Calculated properties

Within ωB97M-V//ωB97X-D3(BJ), the gas-phase dissociative ionization e⁻ + NHEt → CH2=NH⁺ + CH3 + 2 e⁻ (parent molecule: ethylaminyl radical) (remark: not checked against measurements) is found to have a thermochemical threshold at 0 K of 10.72 eV.

the gas-phase ion-pair formation e⁻ + CHF2Cl → CHF2⁺ + Cl⁻ + e⁻ was studied in r2SCAN-D4//ωB97X-D3(BJ) (remark: not checked against measurements), where its thermochemical threshold at 0 K equals 8.81 eV.